{"formula": "Ag2LiRhH6", "sg": "Fm-3m", "xc": "r²SCAN", "static k value": 27.2}
{"formula": "SrZn2F6", "sg": "P-31m", "case": "+2% uniaxial strain along [1-100]", "xc": "r²SCAN", "static k value": 7.5}
{"formula": "ordered Hf0.5Ti0.5SnC2", "sg": "P3m1", "case": "-3% (11-20) biaxial strain, out-of-plane dimension fixed", "xc": "GGA-PBEsol", "remark": "doubtful", "static k value": 18.1}
{"formula": "silver aluminate", "sg": "P6_3/mmc", "case": "(11-20) in-plane biaxial strain of -0.75%", "xc": "GAM", "static k value": 10.9}
{"formula": "YLiSTe", "sg": "R-3m", "xc": "r²SCAN", "static k value": 12.9}
{"formula": "GaPOSe3", "sg": "P1", "xc": "GGA-PBEsol", "static k value": 9.5}
{"formula": "lithium tetrachlorozincate", "sg": "P-42m", "xc": "GGA-PBEsol", "static k value": 4.9}
{"formula": "Be4Si3CN8", "sg": "C2", "case": "uniaxially strained by -1.2% along [001]", "xc": "r²SCAN", "static k value": 8.5}
{"formula": "AuIrS2", "sg": "R-3m", "xc": "GGA-PBEsol", "static k value": 12.9}
{"formula": "Ca3Mg3N4", "sg": "C2", "xc": "GGA-PBEsol", "remark": "doubtful", "static k value": 19.1}
{"formula": "cubic zinc selenide", "case": "uniaxially strained by -1.5% along [001]", "xc": "GGA-PBEsol", "remark": "doubtful", "static k value": 10.3, "lab value": "unstrained ZnSe (zincblende, F-43m): static permittivity = 9.2"}
{"formula": "potassium selenide", "sg": "Pnma", "xc": "r²SCAN", "static k value": 8.3}
{"formula": "KNaLiAsS4", "sg": "I-4", "xc": "GGA-PBEsol", "static k value": 8.4}
{"formula": "Li2HgSiTe4", "sg": "I-42m", "xc": "GGA-PBEsol", "remark": "doubtful", "static k value": 12.9}
{"formula": "PbCd5S6", "sg": "R3", "xc": "GGA-PBEsol", "static k value": 10.8}
{"formula": "AuGaSe2", "sg": "I-42m", "xc": "r2SCAN+D3(BJ)", "static k value": 9.9}
{"formula": "Na2Be2SbAs", "sg": "P-6m2", "case": "1 + 1 superlattice", "xc": "GGA-PBEsol", "remark": "doubtful", "static k value": 13.9}
{"formula": "RbCaAs", "sg": "P4/nmm", "xc": "GGA-PBEsol", "static k value": 12.8}
{"formula": "boron sulfide", "sg": "Cmc2_1", "case": "uniaxially strained by +0.5% along [100]", "xc": "r²SCAN", "static k value": 7.9}
{"formula": "ordered Cd0.25Mg0.75O", "sg": "Cmmm", "xc": "LDA", "static k value": 13.6}
{"formula": "KBiS2", "sg": "R3m", "case": "at 3 GPa", "xc": "GGA-PBEsol", "static k value": 27.2}
{"formula": "CaZnCl4", "sg": "I4_1/a", "xc": "GGA-PBEsol", "static k value": 9.7}
{"formula": "LuNbO4", "sg": "Cmcm", "xc": "r²SCAN", "static k value": 9.9, "lab value": "LuNbO4 (C2/c): static permittivity = 17.4 (ceramic, microwave frequency (GHz))"}
{"formula": "RbLiZnSe2", "sg": "I-4m2", "xc": "GGA-PBEsol", "static k value": 10.3}
{"formula": "rhombohedral perovskite potassium niobate", "case": "under +1.5% shear between [11-20] and [1-100]", "xc": "r²SCAN", "static k value": 34.7, "lab value": "unstrained KNbO3 (Amm2): static permittivity = 700 (293 K, approximate value)"}
{"formula": "FrK2F3", "sg": "P-3m1", "case": "+2.4% [0001] uniaxial strain, lateral dimensions fixed", "xc": "GGA-PBEsol", "static k value": 8.9}
{"formula": "yttrium(III) selenide", "sg": "R-3c", "case": "cell parameters taken from La2Se3", "xc": "r²SCAN", "static k value": 25.4}
{"formula": "Sr2ZnTe2F2", "sg": "P-4m2", "xc": "GGA-PBEsol", "static k value": 12.6}
{"formula": "alpha-PbBiVO5", "case": "uniaxially strained by -0.5% along [001]", "xc": "r²SCAN", "static k value": 22.8}
{"formula": "ordered In0.75Ga0.25Te0.25S0.75", "sg": "Pm", "xc": "GGA-PBEsol", "remark": "doubtful", "static k value": 25.0}
{"formula": "Tl3VSe4", "sg": "I-43m", "case": "+1.5% biaxial strain in the (111) plane", "xc": "r²SCAN", "static k value": 22.1}
{"formula": "RuBiSe", "sg": "P21/c", "xc": "GGA-PBEsol", "remark": "doubtful", "static k value": 42.5}